DFT results

MS0 gives cubic Zn₂Sc₆CO [Fm-3m] an average volume per atom of 17.6 Å³ per atom. HSE predicts that monoclinic HgBr₃ [C2] (remark: doubtful: it relaxed to a cell whose proportions differ from the given one's by over 8%) has an average volume per atom of 42.5 Å³ per atom.